crystal & symmetry & system & theory & remark & γ_surf [J m⁻²] \\
\hline
orthorhombic TaWMo & #42 & (010) facet, 9.2 Å thick film & PET-MAD-S 1.6 (machine-learned potential) & - & 2.98 \\
triclinic RuP4 & - & (001) facet, 4.7 Å thick film & LDA & doubtful: it includes the strain energy of another functional's geometry & 1.80 \\
tetragonal ordered Sn0.5Si0.5C & #122 & (110) facet, 5.0 Å thick film & PET-OMat-S (machine-learned potential) & - & 2.04 \\
cubic ZrSiO4 & #216 & (110) facet, 11.7 Å thick film & PBEsol & - & 1.44 \\